First-principles data

SevenNet-l3i5 (machine-learned potential) gives CaSc2Pd3 (space group P4/mmm) a bulk elastic modulus of 83 GPa.
r2SCAN meta-GGA gives Sr4MgTe5 (space group R-3m) (cell parameters taken from Ca4MgTe5) a calculated band-gap energy of 1.71 eV.
HSE06 hybrid DFT gives Ir2NiGa (space group P4/mmm) an elastic modulus C13 of 248.2 GPa, an elastic modulus C33 of 330.5 GPa, an elastic modulus C44 of 181.9 GPa, a Poisson's ratio (Hill) of 0.329, a longitudinal wave speed cL in a polycrystal of 5.069 km s⁻¹ and a speed of sound (shear waves, polycrystal) of 2.560 km s⁻¹.
PET-OMat-S (machine-learned potential) gives Pt3Ga (space group R-3m) a max. Γ phonon freq. (computed cell) of 192.6 cm^-1.
PET-OMAD-S (machine-learned potential) gives CuHgGaTe3 (space group Cm) a cell volume per atom of 29.3 Å³/atom.
DFT (PBEsol) predicts that PbBiVO5 (space group P-1) (at 2.5 GPa) has a low-frequency dielectric constant of 26.1.
r2SCAN meta-GGA gives TlInPd2F6 (space group Fm-3m) a calculated density of 6.876 g/cc, an avg. NN distance rNN of 2.313 Å, a length of lattice vector a of 8.546 Å, a mean bond length at the Tl site for 12-fold coordination of 3.021 Å and a mean bond length at the In site for 12-fold coordination of 3.021 Å.
r2SCAN meta-GGA gives NaGdSe2 (space group R-3m) (-2.4% biaxial strain in the (0001) plane, other dimensions held) (remark: without LO-TO splitting) a highest phonon wavenumber at q = 0 (without LO–TO splitting) of 197 cm^-1.